First-principles data

Formula  System  Theory  Remark  O 1s XPS binding energy referred to the vacuum level of the surface before adsorption and calibrated to a single measured peak [eV]  XPS chemical shift of O 1s from the substrate component [eV]
α-cristobalite SiO2(101) with 4.9 single silanols per nm²  surface O atom (bonded to Si, and to Hf of the adsorbate; 0.3 Å below the adsorbate-free surface's top heavy atom) beside the adsorbed product of the step Hf-O-H* + Ti(OMe)4 → Hf-O-Ti(OMe)3* + MeOH (earlier: HfCl4 binds at O-H and loses Cl as HCl, then H2O replaces the grafted group's Cl with OH, releasing HCl (three times)), coverage 0.61 per nm²  HSE06 ΔSCF on r2SCAN+rVV10 geometries  its lab check passed, but had no case like this; the product may have lower forms  536.72  -1.23
hydroxylated m-HfO2(-111) slab with 2.3 singly coordinated and 2.3 bridge-bonded OH groups per nm² of surface  O atom (in C4H13HfN2O; bonded to H and Hf) of the adsorbed product of the step O-Hf(NMe2)3* + H2O → O-Hf(NMe2)2(OH)* + HNMe2 (earlier: Hf(NMe2)4 binds at O-H and loses NMe2 as HNMe2), adsorption density 0.76 nm⁻²  HSE06 ΔSCF on r2SCAN+rVV10 geometries  its lab check passed, but had no case like this; the product may have lower forms  536.66  1.47
α-Al2O3 (0001) (hydroxylated, bridging OH: 15.3 nm⁻²)  surface O atom (bonded to H and 2 Al, and to Hf of the adsorbate; donating 2 H bonds to O; level with the adsorbate-free surface's top heavy atom; one of 3 alike) beside intact adsorbed HfF4, adsorption density 0.73 nm⁻²  PBEsol ΔSCF on r2SCAN+rVV10 geometries  its lab check passed, but had no case like this  535.91  1.57